| Crystal | Space group | System | Functional | Remark | Result |
|---|---|---|---|---|---|
| trigonal FePdTe2(11-20) | P-3m1 | 8.0 Å film | DFT-PBEsol | - | specific surface energy 0.68 J/m² |
| MgMnAu2 | P4/mmm | (110) surface, 9.1 Å film | mBEEF | doubtful: it includes the strain energy of another functional's geometry | specific surface energy 0.99 J/m² |
| trigonal TlRuTeO6(11-20) | P312 | 5.3 Å film | DFT-HSE06 | - | magnetic moment per atom 0.11 Bohr magnetons per atom |
| orthorhombic ordered GaP0.4As0.2Sb0.4 | Imm2 | - | DFT-HSE06 | - | computed bandgap 0.92 eV |
| tetragonal Al4Cr3(100) | I4/mmm | 7.5 Å film | optB86b-vdW | doubtful | magnetic moment per atom 0.53 Bohr magnetons per atom |
| Ba7Ca | Fm-3m | Hf substituting for Ca, 1 in 4 | DFT-HSE06 | doubtful: it includes the strain energy of another functional's geometry | substitution energy E_sub 3.72 eV |
| TiS | P63/mmc | O substituting for S, 1 in 18 | BEEF-vdW | - | average DOS within approximately ±0.4 eV of the Fermi level 0.655 states/eV per atom |
| stannite-type SnZnCu2S4 | - | Ru substituting for Sn, 1 in 4 | DFT-PBEsol | - | substitution energy E_sub 1.34 eV |
| monoclinic C3Se2Cl4 | P21/m | neutral C vacancy (next to 2 C), 36-atom cell | rVV10 | - | M_tot per cell 0.000 Bohr magnetons; highest spin moment of any atom 0.399 Bohr magnetons |
| orthorhombic ZnSeO3 | Pnma | P substituting for O (1-fold site), 8.33% P | DFT (LDA) | - | M_tot per cell 1 Bohr magnetons; highest spin moment of any atom 0.308 Bohr magnetons |
| tetragonal Hg3SnSe4(100) | I-42m | 6.3 Å film | PET-OMAD-S (machine-learned potential) | - | specific surface energy 0.28 J/m² |
| tetragonal Ru2NdGe2(100) | I4/mmm | 4.2 Å film | DFT-r2SCAN | - | specific surface energy 1.91 J/m² |
| rhombohedral B4PAs2Sb | R3m | C substituting for B (next to 4 As), 1 in 16 | r2SCAN+rVV10 | doubtful: it includes the strain energy of another functional's geometry | substitution energy E_sub 2.93 eV |
| tetragonal Pb4CaTe4Se | I4/m | - | DFT-PBEsol | - | computed bandgap 1.06 eV |
| orthorhombic Ti3Ba4O10 | Fmm2 | S substituting for O (site 2 of 4), 1 in 20 | DFT-r2SCAN | - | unit cell dimension a 5.644 Å; b 33.16 Å; c lattice constant 5.651 Å; average distance from the impurity site to its closest neighbour 3.088 Å; relative change in volume per atom 11.15 % |
| monoclinic Gd2Si2O7(010) | P21/c | 5.5 Å film | DFT-r2SCAN | - | specific surface energy 1.17 J/m² |